Computed values

## amorphous SiO2 with 4.1 OH/nm², band of the antisymmetric Si-C stretch of CH3 bonded to Si (mixed with the rock of CH3 bonded to Si; skeletal bend at Si bonded to two C, N and O; one mode per cell) at the reacting site after the step O-H* + SiMe3(NC4H8) → O-SiMe2(NC4H8)* + CH4, lateral cell size 1.5 nm²
rev-vdW-DF2 results
remark: not checked against measurements; one small patch, and a learned potential made the glass; the product may have lower forms
IR intensity per cell from the dynamic dipole normal to the surface: 0.3 km/mol